SrCu4Sn (F-43m) was studied in hybrid DFT (HSE06) (remark: doubtful: it includes the strain energy of another functional's geometry), where its heat of formation equals -0.1 eV per atom. A15 Mo3Ge (Pm-3n) was studied in rev-vdW-DF2, where its heat of formation equals -0.2 eV per atom. As measured, it has a formation enthalpy of -21 kJ/mol. NaAg2YCl6 (R3) was studied in optB88-vdW, where its heat of formation equals -1.7 eV per atom. Within DFT (LDA), AlAsSe (P2$_{1}$/m, monoclinic) is found to have a heat of formation of -0.5 eV per atom.